Sr2Br3I (P-6m2)
functional: GW (G₀W₀@LDA)
calculated direct band gap: 5.288 eV

cubic spinel CdIn2O4
functional: GGA-PBEsol
calculated direct band gap: 0.859 eV

Y3InN4 (R-3m)
functional: HSE
calculated direct band gap: 2.525 eV

delafossite LaCuO2
functional: AM05
calculated direct band gap: 2.483 eV